Simulation summary

crystal	space group	theory	ΔEf [eV atom⁻¹]
orthorhombic FeCo4Pd5	Pmmm	PET-OMat-S (machine-learned potential)	0.0